OH-terminated amorphous SiO$_{2}$ (4.1 OH nm⁻²), C atom (in C6H6N; bonded to 2 C and N) of the adsorbed product of the step OH* + aniline → NHPh* + H2O, adsorbate coverage of 0.69 per nm² / PBEsol ΔSCF on r²SCAN+rVV10 geometries (remark: its lab check passed, but had no case like this; one small patch, and a learned potential made the glass; the surface is metastable, as it has a lower form; the product may have lower forms) / E$_{B}$(C 1s) (adsorbate-free surface E$_{vac}$ = 0, calibrated to one experimental line): 291.35 eV